Computed values

interstitial B at the (211) twin boundary in θ-CuAl2, 1.36 solute atoms/nm² | RPBE (remark: not checked against measurements; may include another fault beside the boundary) | E$_{seg}$ at the most stable site vs. the same site type in bulk CuAl$_2$ (negative if bound): -0.53 eV